Q: What does GFN1-xTB (tight binding) give for Ge5Si3C2 [R3m] (+1.5% biaxial strain in the (0001) plane)?
A: The N(E) within ~0.2 eV of E_F is 0.108 states/eV per atom.

Task: estimate the r2SCAN+rVV10 result for cuprostibite (dicopper antimonide).
Answer: N(E) within ~0.2 eV of E_F 0.270 states/eV per atom

Task: estimate the PW91 result for dihafnium sulfide [P63/mmc].
Answer: N(E) within ~0.2 eV of E_F 0.404 states/eV per atom

Q: What does PBE give for Mn2Co3Ni3 [P-4m2] (+2% uniaxial strain along [001], other dimensions held)?
A: The N(E) within ~0.2 eV of E_F is 1.418 states/eV per atom, the DOS spin polarization near E_F is 2.43 %, the largest atomic spin magnetic moment is 2.988 μ_B and the σ (uniaxial, tension positive) is 3.579 GPa.

Task: estimate the PBEsol result for In2Ga2NSb3 [R3m].
Answer: N(E) within ~0.2 eV of E_F 0.273 states/eV per atom

Q: What does rev-vdW-DF2 give for CaSn2ZnSe4 [P4mm] (pressure: 4 GPa)?
A: The N(E) within ~0.2 eV of E_F is 0.215 states/eV per atom.

Q: What does PBE give for PtCoO2 [R-3m] (remark: doubtful)?
A: The N(E) within ~0.2 eV of E_F is 0.194 states/eV per atom.

Task: estimate the LDA (VWN) result for YRu2P2 [I4/mmm] (+1% [001] uniaxial strain).
Answer: N(E) within ~0.2 eV of E_F 0.376 states/eV per atom

Task: estimate the PBE result for alpha-tantalum hemicarbide [P-3m1] (pressure: 15 GPa).
Answer: N(E) within ~0.2 eV of E_F 0.229 states/eV per atom, direction-averaged Drude plasma frequency 3.716 eV, in-plane Drude plasma frequency 3.591 eV, Drude plasma frequency for light polarized along c 3.953 eV, ⟨ρλ⟩ (orientational average) 22.02 10⁻¹⁶ Ω m² and ab-plane ρ × λ 23.55 10⁻¹⁶ Ω m²

Task: estimate the PBEsol result for Ru3Co [P-6m2] ((0001)-plane biaxial strain: -2%) (remark: doubtful).
Answer: N(E) within ~0.2 eV of E_F 1.165 states/eV per atom, avg. Fermi velocity v_F 3.752 10⁵ m/s, E_strain 18.51 meV per atom and mean in-plane normal stress in the tension-positive convention -14.22 GPa

Task: estimate the PBE result for CaZrNi6B [P4mm] (lattice fixed to that of CaZrPt6B).
Answer: N(E) within ~0.2 eV of E_F 0.489 states/eV per atom

Task: estimate the PBE result for MgHgS2 [P4/mmm].
Answer: N(E) within ~0.2 eV of E_F 0.203 states/eV per atom and avg. Fermi velocity v_F 5.368 10⁵ m/s

Q: What does PBEsol give for Ni2GeSi [P21] (+0.5% biaxial strain in the (001) plane)?
A: The N(E) within ~0.2 eV of E_F is 0.357 states/eV per atom, the E_strain is 0.264 meV per atom and the mean in-plane normal stress in the tension-positive convention is 0.795 GPa.

Task: estimate the PBEsol result for Mn3Ga [Pm-3n] (+0.5% [111] uniaxial strain).
Answer: N(E) within ~0.2 eV of E_F 1.428 states/eV per atom, DOS spin polarization near E_F 32.09 %, largest atomic spin magnetic moment 0.298 μ_B, E_strain 0.161 meV per atom and σ (uniaxial, tension positive) 1.006 GPa
In the lab, unstrained Mn3Ga (D0_22, I4/mmm) shows an ordered moment of 3.29 μB (for Mn, 2b site, total magnitude, tilted 21 deg from c-axis, neutron diffraction).

Q: What does PBEsol give for TaSi2 [I4/mmm] (on the lattice of WSi2)?
A: The N(E) within ~0.2 eV of E_F is 0.269 states/eV per atom and the avg. Fermi velocity v_F is 7.797 10⁵ m/s.

Task: estimate the r2SCAN result for hcp zirconium.
Answer: N(E) within ~0.2 eV of E_F 0.814 states/eV per atom

Q: What does r2SCAN give for KLaNbRuO6 [F-43m] (+3% uniaxial strain along [111])?
A: The N(E) within ~0.2 eV of E_F is 0.263 states/eV per atom and the largest atomic spin magnetic moment is 0.807 μ_B.

Task: estimate the PBE result for GaAlNAs [P3m1] (+1.5% uniaxial deformation along [0001], cell otherwise fixed).
Answer: N(E) within ~0.2 eV of E_F 0.111 states/eV per atom, E_strain 2.230 meV per atom and σ (uniaxial, tension positive) 2.828 GPa

Q: What does PBEsol give for WCu [R-3m] ((0001)-plane biaxial strain: -1.5%)?
A: The N(E) within ~0.2 eV of E_F is 0.578 states/eV per atom, the avg. Fermi velocity v_F is 6.174 10⁵ m/s, the E_strain is 12.40 meV per atom and the mean in-plane normal stress in the tension-positive convention is -9.649 GPa.

Task: estimate the PBEsol result for CoNi2Ge6 [Immm].
Answer: N(E) within ~0.2 eV of E_F 0.357 states/eV per atom

Task: estimate the PBE result for C15 LaNi2 [Fd-3m] (+1% equibiaxial strain in (110), other strain components zero).
Answer: N(E) within ~0.2 eV of E_F 0.600 states/eV per atom, E_strain 2.024 meV per atom and mean in-plane normal stress in the tension-positive convention 2.087 GPa

Task: estimate the PBEsol result for HfTaCSi [R3m] ((0001)-plane biaxial strain: +2.4%).
Answer: N(E) within ~0.2 eV of E_F 0.755 states/eV per atom and avg. Fermi velocity v_F 3.379 10⁵ m/s

Q: What does PBEsol give for Ru2RhNi [P3m1]?
A: The N(E) within ~0.2 eV of E_F is 1.246 states/eV per atom.

Task: estimate the LDA result for SiGe [P63/mmc].
Answer: N(E) within ~0.2 eV of E_F 0.346 states/eV per atom, avg. Fermi velocity v_F 11.73 10⁵ m/s and ΔE relative to the WZ phase 253.1 meV per atom